DFT results

Task: estimate the RPBE ΔSCF on r2SCAN+rVV10 geometries result for a surface Ru atom (bonded to 6 Al and 4 Ru, and to 2 C of the adsorbate; 0.2 Å above the adsorbate-free surface's top heavy atom; one of 2 alike) beside intact adsorbed CpH on clean RuAl(110) (coverage 1.00 per nm²) (remark: its lab check passed, but had no case like this).
Answer: Ru 3d5/2 relative binding energy (substrate line set to zero) 0.28 eV